First-principles data

When the (0001) surface of β-Si$_{3}$N$_{4}$ bearing 6.0 NH$_{2}$ and 6.0 NH per nm², after 4.0 NH$_{2}$ per nm² were replaced by F (1.50 nm² cell) is calculated with r²SCAN+rVV10 (remark: from a provisional projection), the avg. ICOHP (Si–N back bonds, intact), before modification, surface Si binding 1 added F is -8.21 eV and the avg. ICOHP (Si–N back bonds, intact), after modification, surface Si bound to 1 added F is -8.42 eV.